DFT results

Calculations on TiTaCo<sub>6</sub> (#123) with r2SCAN meta-GGA yield a volume of 11 Å³ per atom. Calculations on MoFe<sub>2</sub>Al (#139) (biaxial ε<sub>∥</sub> = -3%, (001) plane) with SevenNet-l3i5 (machine-learned potential) (remark: doubtful) yield an energy relative to the unstrained cell of 8.378 meV/atom and a mean in-plane stress, positive in tension of -2.784 GPa. Calculations on PbSb<sub>2</sub>Te<sub>4</sub> (#119) with PET-OMAD-S (machine-learned potential) yield an energy of formation of -0.1 eV per atom. With DFT (PBE), we obtain for CaHfMn<sub>4</sub>Si<sub>4</sub> (#12) a density of states within about 0.2 eV of the Fermi level of 0.510 states/eV per atom, a spin polarisation near the Fermi level of 12.64 % and a largest spin moment on one atom of 1.827 μB. With rSCAN, we obtain for wurtzite GaN (P63mc) (-1% biaxial strain in the (0001) plane) a calculated smallest direct gap of 2.369 eV. Measurements on unstrained GaN (2H, P63mc) find a band gap of 3.4 eV. With DFT (PBEsol), we obtain for a sheet of HfPtS<sub>2</sub>Te<sub>2</sub> (in-plane uniaxial ε = +1%, ⊥ shortest lattice translation) (remark: doubtful) a work function of 4.5 eV. With DFT (PBE), we obtain for LiNbO3-type MgSnO<sub>3</sub> (ε_[0001] = -1%, uniaxial) a volume of 12 Å³ per atom. Calculations on TiFeH2 (Cmmm) with DFT-LDA (remark: doubtful: it includes the strain energy of another functional's geometry) yield an energy of formation of -0.5 eV per atom. With GFN1-xTB (tight binding), we obtain for WMo<sub>3</sub>S<sub>8</sub> (#25) (biaxial ε<sub>∥</sub> = -1%, (010) plane) (remark: doubtful: it relaxed to a cell whose proportions differ from the given one's by over 8%) a calculated smallest direct gap of 1.371 eV. With r2SCAN meta-GGA, we obtain for Hf6ZrC4N3 (R3m) an energy of formation of -1.5 eV per atom. With HSE06@PBE, we obtain for a sheet of WSSe a calculated smallest direct gap of 2.422 eV. Calculations on half-Heusler ScAuSn (ε_[001] = +3%, uniaxial) with r2SCAN meta-GGA yield a lowest optical phonon at the zone centre (negative if imaginary) of 145.2 cm⁻¹. Calculations on w-BN (#186) (biaxial ε<sub>∥</sub> = -0.75%, (0001) plane) with GFN1-xTB (tight binding) yield an energy relative to the unstrained cell of 2.244 meV/atom and a mean in-plane stress, positive in tension of -8.247 GPa. With mBJ, we obtain for SnSiO<sub>4</sub> (#5) (biaxial ε<sub>∥</sub> = -2.4%, (010) plane) a mean electron mass of 0.90 electron masses. Calculations on MnCoPdNi (#25) (biaxial ε<sub>∥</sub> = +1%, (010) plane) with DFT (PBEsol) yield a density of states within about 0.2 eV of the Fermi level of 0.857 states/eV per atom, a mean Fermi velocity of 2.600 10⁵ m/s, a spin polarisation near the Fermi level of -45.69 %, a largest spin moment on one atom of 3.353 μB, an energy relative to the unstrained cell of 1.578 meV/atom and a mean in-plane stress, positive in tension of 1.944 GPa. With DFT (PBEsol), we obtain for B2 CsCl (biaxial ε<sub>∥</sub> = +0.75%, (111) plane) a static permittivity of 9. As measured, unstrained CsCl (CsCl structure, Pm-3m) has a static permittivity of 6.89 (200 K).